Computed values

HSE06 gives CuAl$_{3}$TaN$_{5}$ in R3m, rhombohedral a net magnetization of 0.00 μB/atom.